Compound, Space group, System, Functional, Remark, Result
Mo₃Si, Pm-3n, "Mo randomly substituted for Si, defect-to-lattice-site ratio 12.0:100, corresponding to 48% of the silicon positions", PBEsol, -, minimum interatomic distance r_min for Si-Si pairs 4.20 Å; d_min(Si–Mo) 2.70 Å; minimum interatomic distance r_min for Mo-Mo pairs 2.42 Å
TiC, Fm-3m, "Si randomly substituted for Ti, defect-to-lattice-site ratio 2.9:100, corresponding to 6% of the titanium positions", PBEsol, -, minimum interatomic distance r_min for Si-Si pairs 3.02 Å; d_min(Si–Ti) 2.98 Å; d_min(Si–C) 2.06 Å; minimum interatomic distance r_min for Ti-Ti pairs 2.99 Å; d_min(Ti–C) 2.13 Å; minimum interatomic distance r_min for C-C pairs 2.80 Å
Ni2Si, Pnma, "randomly placed Si atoms on Ni sites, 12.0 per 100 lattice sites, or 18% of the Ni sites", PBEsol, "many defects may have changed form on relaxing; a cell changed shape, which a film might not allow", minimum interatomic distance r_min for Si-Si pairs 2.35 Å; d_min(Si–Ni) 2.21 Å; minimum interatomic distance r_min for Ni-Ni pairs 2.40 Å
Ta₂N, P-3m1, "Si randomly substituted for Ta, defect-to-lattice-site ratio 3.0:100, corresponding to 5% of the tantalum positions", PBEsol, many defects may have changed form on relaxing, minimum interatomic distance r_min for Si-Si pairs 2.38 Å; d_min(Si–N) 1.78 Å; d_min(Si–Ta) 2.54 Å; minimum interatomic distance r_min for N-N pairs 2.64 Å; d_min(N–Ta) 2.06 Å; minimum interatomic distance r_min for Ta-Ta pairs 2.86 Å
W₄₈Si₁₂N₄₀ (amorphous), -, melt-and-quench method, PBEsol, a learned potential made the glass, separation of the closest pair of Si atoms 2.36 Å; minimum Si–N nearest-neighbour separation 1.67 Å; minimum Si–W nearest-neighbour separation 2.36 Å; separation of the closest pair of N atoms 2.42 Å; minimum N–W nearest-neighbour separation 1.87 Å; separation of the closest pair of W atoms 2.46 Å
TaN, P-6m2, "Si randomly substituted for Ta, defect-to-lattice-site ratio 5.9:100, corresponding to 12% of the tantalum positions", PBEsol, -, minimum interatomic distance r_min for Si-Si pairs 2.15 Å; d_min(Si–Ta) 2.40 Å; d_min(Si–N) 1.75 Å; minimum interatomic distance r_min for Ta-Ta pairs 2.78 Å; d_min(Ta–N) 2.04 Å; minimum interatomic distance r_min for N-N pairs 2.44 Å
NiSi, Pnma, "Ni randomly substituted for Si, defect-to-lattice-site ratio 3.1:100, corresponding to 6% of the silicon positions", PBEsol, "a cell changed shape, which a film might not allow", minimum interatomic distance r_min for Si-Si pairs 2.53 Å; d_min(Si–Ni) 2.16 Å; minimum interatomic distance r_min for Ni-Ni pairs 2.32 Å
Mo₅Si₃ (amorphous), -, melt-and-quench method, PBEsol, a learned potential made the glass, separation of the closest pair of Si atoms 2.31 Å; minimum Si–Mo nearest-neighbour separation 2.32 Å; separation of the closest pair of Mo atoms 2.39 Å
TaC, Fm-3m, "Si randomly substituted for Ta, defect-to-lattice-site ratio 12.0:100, corresponding to 24% of the tantalum positions", PBEsol, -, minimum interatomic distance r_min for Si-Si pairs 2.85 Å; d_min(Si–Ta) 2.89 Å; d_min(Si–C) 1.97 Å; minimum interatomic distance r_min for Ta-Ta pairs 2.99 Å; d_min(Ta–C) 2.13 Å; minimum interatomic distance r_min for C-C pairs 2.75 Å
IrSi, Pnma, "vacancies created by randomly removing Si atoms, defect-to-lattice-site ratio 12.0:100, corresponding to 24% of the silicon positions", PBEsol, "a cell changed shape, which a film might not allow", minimum interatomic distance r_min for Si-Si pairs 2.50 Å; d_min(Si–Ir) 2.28 Å; minimum interatomic distance r_min for Ir-Ir pairs 2.43 Å